Simulation summary

Q: What does RPBE give for the calcium fluoride CaF2 (Fm-3m, #225) (fluorite, sheared on the (001) plane in the [110] direction, all other stresses relaxed to zero) (remark: past the first instability in r2SCAN)?
A: The true shear stress at a shear strain of 19.6% is 2.96 GPa, the true shear stress at a shear strain of 21% is 2.95 GPa, the true shear stress at a shear strain of 22.8% is 2.88 GPa and the true shear stress at a shear strain of 24.5% is 2.76 GPa.

Task: estimate the r²SCAN result for B on C's site in 4H-SiC (P63mc) (4H polytype, charge -1, on the C site with 4 Si at 1.89 Å).
Answer: average Bader charge of 4 Si atoms 1.9 Å from the defect center 2.55 e and average Bader charge of 11 C atoms 3.1 Å from the defect center -2.74 e

Task: estimate the r²SCAN result for an unsupported 0.71-nm-thick nanosheet with (110) faces, made of Al (Fm-3m, #225) (at 300 K, for charge transport in the [001] direction in a slab of 5 atomic planes) (remark: not checked against measurements).
Answer: ballistic conductance per unit width at E − E_F = -0.2 eV 8.78 G₀/nm, ballistic conductance per unit width at E − E_F = -0.1 eV 9.06 G₀/nm, ballistic conductance per unit width at E − E_F = +0.1 eV 9.90 G₀/nm and ballistic conductance per unit width at E − E_F = +0.2 eV 10.6 G₀/nm

Task: estimate the ωB97X-D3(BJ) result for the gas-phase reaction HCl + Si(NH2)4 → NH3 + SiCl(NH2)3 (second reactant: a molecular model of an amino group; surface modeled: silicon nitride).
Answer: length of the new hydrogen–nitrogen bond in the first reaction product 1.01 Å, MBO of the newly formed H–N bond in product 1 1.00, length of the newly formed Si–Cl bond in the second product 2.07 Å, BO_Mayer(Si–Cl) of the new bond in product 2 1.10 and partial atomic charge of silicon in the second product (Hirshfeld method) 0.44 e

Q: What does RPBE give for an individual Au atom on an uncovered TaC(100) substrate (unreacted with the surface) (remark: the same calculation in r2SCAN+rVV10 missed its lab check)?
A: The adatom binding energy E_b, free-atom reference (positive = bound) is 2.07 eV.

Q: What does rev-vdW-DF2//r2SCAN+rVV10 give for the reaction O-H* + Ru(dmpd)2 → O-Ru(dmpd)* + Hdmpd (Ru(dmpd)2 = bis(2,4-dimethylpentadienyl)ruthenium) at a full inhibitor layer of acetic acid (bound by AcOH + OH* → C2H3O2* + H2O; 3.4 per nm²) on a-SiO2 with a surface OH coverage of 4.1 per nm² (surface cell area 1.45 nm²) (remark: not checked against measurements; from a constrained structure, not a true saddle; one patch of a glass that a learned potential made; the slab has a lower form)?
A: The apparent barrier (transition state vs. separated reactants) is 0.84 eV, the energy barrier with respect to the adsorbed state is 1.51 eV and the TS energy on the inhibited surface relative to that on the uninhibited surface, each at its best site is 0.66 eV.

Task: estimate the DD-PBE0 on HSE06 geometries result for a F interstitial defect complexed with a Ge vacancy in zincblende SiGe (an ordered alloy, charge -2, spin 1/2, about Cs symmetry, nucleus: Ge with 3 Si at 2.39 to 2.45 Å, with the most spin, mean of 2 alike).
Answer: spin density integrated over the atom's Voronoi cell 0.189 electrons

Task: estimate the r²SCAN result for polar orthorhombic (Pca21) HfO2 with C on 3.12% of the cation sites (stress-free, one quasi-random Hf31CO64 cell, lowest unconstrained path found for polarization reversal in 32 formula units) (remark: not checked against measurements).
Answer: barrier height for polarization switching 72.5 meV per formula unit

Task: estimate the scalar-relativistic r2SCAN result for a single gas-phase pair of neutral Ga and Lu atoms (lowest state found, φ defined by V(r) = (Z_1Z_2e²/4πε_0r)φ(r)) (remark: not checked against measurements).
Answer: screening function Φ(R = 0.35 Å) 0.0857, screening function Φ(R = 0.4 Å) 0.0659, screening function Φ(R = 0.45 Å) 0.0517, screening function Φ(R = 0.5 Å) 0.0412, screening function Φ(R = 0.6 Å) 0.0265 and screening function Φ(R = 0.7 Å) 0.0169

Q: What does optB86b-vdW give for a van der Waals stack of 3 WSe2 monolayers in an AbA–BaB–AbA arrangement (stacking listed bottom to top, anions in uppercase) (remark: not checked against measurements)?
A: The out-of-plane distance between the interfacial atomic planes of layers 1 and 2 from the bottom is 3.188 Å and the out-of-plane distance between the interfacial atomic planes of layers 2 and 3 from the bottom is 3.188 Å.

Q: What does r2SCAN on HSE06 geometries give for N substituting for O complexed with N substituting for O in alpha-Al2O3 (charge +1, spin 1/2, about C1 symmetry, nucleus: N with 1 N at 1.42 Å and 3 Al at 1.86 to 2.01 Å, part of the defect, 1.42 Å from the atom with the most spin)?
A: The spin density integrated over the atom's Voronoi cell is 0.247 electrons.

Q: What does r2SCAN+rVV10 give for wurtzite-type GaN with indium substituted on 16.7% of the cation sites ((0001)-oriented film at -1% biaxial strain, single Ga40In8N48 special quasirandom structure)?
A: The mean BEC of Ga perpendicular to c is 2.65 e, the average cc component of the Born effective charge tensor of Ga is 2.79 e, the mean BEC of In perpendicular to c is 2.75 e, the average cc component of the Born effective charge tensor of In is 2.93 e, the mean BEC of N perpendicular to c is -2.66 e and the average cc component of the Born effective charge tensor of N is -2.81 e.

Task: estimate the ωB97M-V/C-PCM//B3LYP-D4 result for the aqueous cleavage of the Si-O bond of Si(OH)2F-OSiH3 (a cluster model of SiO2) by H2PO4⁻ (3 further explicit waters, etchant at 1 mol/L, associative path) (remark: this method missed its lab check; in ωB97M-V/SMD it lies below a neighboring minimum, so is no barrier from that side).
Answer: relative free energy of the second transition structure (H transfer) at 25 °C, with the sum of the isolated reactants set to zero 32.1 kJ/mol

Q: What does PBEsol give for the band of the O-C stretch of C bonded to Mo and O (the higher in wavenumber of 2 such; one mode per cell) at the reacting site after the step Mo(CO)6 → Mo(CO)5* + CO on hydroxylated monoclinic HfO2(-111) with terminal and bridging OH densities of 2.3 and 2.3 nm⁻² respectively (1.3 nm² surface cell) (remark: the product may have lower forms)?
A: The mean internuclear distance r of the bonds taking part in the stretch is 1.171 Å.

Q: What does HSE06 on r2SCAN geometries give for an O atom (bonded to 1 In and 2 Zn; 3.17 Å from the defect) at an O vacancy (charge 0; the missing O was bonded to 3 In and 1 Zn; nearest metals In at 1.5 Å, Zn at 1.8 Å, In at 2.3 Å, In at 2.9 Å and Zn at 3.3 Å) in amorphous In-Ga-Zn oxide (In:Ga:Zn = 5:1:6) (remark: such values missed their lab check; a learned potential made the glass)?
A: The oxygen-17 quadrupolar coupling C_Q is -3.52 MHz.

Task: estimate the RPBE//rev-vdW-DF2 result for CH3CH(O)CHN(CH2)CH2 on Si-terminated NiSi2(111) (remark: the same calculation in rev-vdW-DF2 missed its lab check).
Answer: E_f (vs. CH4(g), NH3(g), H2O(g), H2(g)) 6.15 eV

Q: What does r²SCAN give for bulk Si (Fd-3m) containing As_Si defects at a site fraction of 0.781% (3.9×10²⁰ cm⁻³) (periodically doped with neutral impurities, r2SCAN cell parameters from before doping, excluding SOC) (remark: not checked against measurements)?
A: The free electrons per dopant is 1.

Task: estimate the HSE06 on r2SCAN geometries result for a Ga atom (neighbours O at 1.79, 1.81 and 1.86 Å; nearest metal Ga at 2.78 Å; 1.91 Å from the defect) at an O vacancy (charge +1; the missing O was bonded to 2 Ga and 1 Zn; nearest metals Ga at 1.9 Å, Zn at 1.9 Å, Ga at 1.9 Å, Ga at 3.1 Å and Ga at 3.3 Å) in amorphous In-Ga-Zn oxide (In:Ga:Zn = 1:2:1) (remark: a learned potential made the glass; the structure isn't a minimum in HSE06; this form is never the stable one in HSE06).
Answer: local s spin magnetization inside the PAW sphere 0.026 electrons, p-projected spin density integrated over the atomic PAW sphere 0.049 electrons and d contribution to the atomic spin moment inside the PAW sphere 0.009 electrons

Q: What does PBE0-D3(BJ) give for the gas-phase reaction SeMe(iBu) → SeMe + iBu?
A: The Se-C bond distance to the departing ligand in the reactant complex is 1.950 Å, the total Wiberg-Mayer bond order to the leaving ligand is 0.99, the k_rel (relaxed force constant) of the bond undergoing dissociation is 249 N/m, the total Bader charge of the departing ligand in the reactant complex is -0.07 e and the electronic dissociation energy with fragments kept at their geometries in the reactant is 311 kJ/mol.

Task: estimate the ωB97M-V//ωB97X-D3(BJ) result for the gas-phase reaction Mo(CO)5 + C6H5OH → MoH(OC6H5)(CO)5 (second reactant: a molecular model of a phenolic hydroxyl; surface modeled: an oxidised carbon mask, or a resist) (remark: not checked against measurements).
Answer: enthalpy of activation at 298 K (singlet pathway, from separated reactants) 80.4 kJ/mol

Task: estimate the r²SCAN result for an In atom (neighbours O at 2.08, 2.10 and 2.24 Å; H at 1.68 Å; nearest metal In at 3.37 Å; 1.68 Å from the defect) at an O vacancy holding one H (charge 0; as H on metal; the missing O was bonded to 2 In and 1 Zn; nearest metals In at 1.9 Å, In at 2.3 Å, Zn at 2.4 Å, In at 3.2 Å and Zn at 3.3 Å) in amorphous InGaZnO4 of low density (5.53 g/cm³) (remark: a learned potential made the glass; this form is never the stable one in HSE06).
Answer: local s spin magnetization inside the PAW sphere -0.006 electrons, p-projected spin density integrated over the atomic PAW sphere 0.001 electrons and d contribution to the atomic spin moment inside the PAW sphere 0.006 electrons

Task: estimate the RPBE ΔSCF on r2SCAN+rVV10 geometries result for a C atom (bonded to 3 H and N, and to Ru of the surface; one of 2 alike) of intact adsorbed Ta(NMe2)5 on pristine Ru(0001) (adsorbed at an areal density of 0.99/nm²) (remark: not checked against measurements; at best metastable, as a reacted form is lower).
Answer: C 1s core-level shift (CLS) referenced to C bonded to 3 H and N in a free Ta(NMe2)5 molecule, with the adsorbate-free substrate's work function added -0.54 eV

Q: What does r2SCAN-D4//ωB97X-D3(BJ) give for gaseous B(SH)2 (name: bis(sulfanyl)boron) (remark: not checked against measurements)?
A: The vertical ionisation energy (VIE) is 8.19 eV, the adiabatic IP is 7.10 eV, the electron affinity (vertical) is 0.34 eV, the EA (adiabatic) is 0.97 eV and the vertical detachment energy of the anion is 1.42 eV.

Q: What does RPBE//rev-vdW-DF2 give for the (211) facet of IrAl intermetallic (Pm-3m, #221) (remark: not checked against measurements)?
A: The surface energy σ is 1.96 J/m2.

Task: estimate the r²SCAN result for N substituting for O complexed with Mg substituting for Al in rhombohedral perovskite LaAlO3 (charge +3, C1 symmetry, atom: the defect's N, with 2 O, 1 Mg and 2 La as neighbours) (remark: the defect has a further local mode, which wasn't calculated).
Answer: on-site force constant along the stiffest axis (all other atoms fixed) 40.4 eV/Å², middle eigenvalue of the on-site force-constant matrix with all other atoms held fixed 29.2 eV/Å² and smallest eigenvalue of the on-site force-constant matrix with all other atoms held fixed 13.6 eV/Å²

Q: What does LAK on r2SCAN geometries give for an O atom (bonded to 3 Ga; 3.64 Å from the defect) at an O vacancy (charge +2; the missing O was bonded to 3 Ga; nearest metals Ga at 2.6 Å, Ga at 2.8 Å, Ga at 2.8 Å, Ga at 3.0 Å and Ga at 3.2 Å) in Ga2O3 in the amorphous state (remark: such values missed their lab check; a learned potential made the glass)?
A: The oxygen-17 quadrupolar coupling C_Q is 4.44 MHz.

Q: What does ωB97X-D3(BJ) give for the gas-phase reaction Si(CH3)3(OCH3) + cyclo[NHSiH2NHSiH2] → Si(CH3)3(NHSiH2NHSiH2OCH3) (second reactant: a molecular model of a silazane ring of two Si; surface modeled: silicon nitride) (remark: a structure keeps a stray imaginary mode)?
A: The length of the reacting Si–N bond in the second reactant is 1.73 Å, the Mayer's bond order for the reacting silicon-nitrogen bond in the second-listed reactant is 1.05 and the net atomic charge of the reacting Si in reactant 2 by Hirshfeld partitioning is 0.42 e.

Task: estimate the collision-limit rate theory on r2SCAN-D4//ωB97X-D3(BJ) result for the gas-phase ligand-exchange reaction HfF4 + SiH3N(CH3)2 → Hf(N(CH3)2)F3 + SiH3F (remark: not checked against measurements; no saddle was found, and the real rate may be far lower; a second search found a slower path, over a saddle).
Answer: log10 rate constant (upper bound, cm3 molecule-1 s-1, 100 °C, high-P limit) -12.6, log10 rate constant (upper bound, cm3 molecule-1 s-1, 200 °C, high-P limit) -11.9, log10 rate constant (upper bound, cm3 molecule-1 s-1, 300 °C, high-P limit) -11.5 and log10 rate constant (upper bound, cm3 molecule-1 s-1, 400 °C, high-P limit) -11.2

Task: estimate the r2SCAN-D4//ωB97X-D3(BJ) result for the gas-phase ligand exchange Ta(CH3)3Cl2 + SiH2Cl2 → Ta(CH3)2Cl3 + SiH2ClCH3 (remark: not checked against measurements).
Answer: enthalpy of activation at 298 K (singlet pathway, from separated reactants) 138.1 kJ/mol

Task: estimate the scalar-relativistic Hartree-Fock result for a single gas-phase pair of neutral Sn and Ba atoms (lowest state found, E(AB) − E(A) − E(B)) (remark: not checked against measurements).
Answer: two-body interaction energy at 2.4 Å separation 2.734 eV, two-body interaction energy at 2.6 Å separation 0.797 eV and two-body interaction energy at 2.8 Å separation -0.382 eV

Q: What does ωB97M-V//ωB97X-D3(BJ) give for dissociative electron capture by gaseous GeCl3(O2CH) to give GeCl2(O2CH) + Cl⁻ (remark: not checked against measurements)?
A: The thermochemical threshold E_th(0 K) is 0.19 eV.

Q: What does transition-state theory with Eckart tunneling on PW6B95-D3(BJ)//ωB97X-D3(BJ) give for the gas-phase abstraction Rh(acac)(cod) + OH → Rh(CH3C(O)CHC(CH2)O)(cod) + H2O (acac: acetylacetonate, cod: 1,5-cyclooctadiene) (remark: not checked against measurements; part of the path wasn't followed, so the barrier may be higher; overstated, as the saddle lies below the reactants)?
A: The base-10 logarithm of the limiting high-pressure rate constant k_∞ in cm³ molecule⁻¹ s⁻¹ at 100 °C is -13.3, the base-10 logarithm of the limiting high-pressure rate constant k_∞ in cm³ molecule⁻¹ s⁻¹ at 200 °C is -13.4, the base-10 logarithm of the limiting high-pressure rate constant k_∞ in cm³ molecule⁻¹ s⁻¹ at 300 °C is -13.5 and the base-10 logarithm of the limiting high-pressure rate constant k_∞ in cm³ molecule⁻¹ s⁻¹ at 400 °C is -13.5.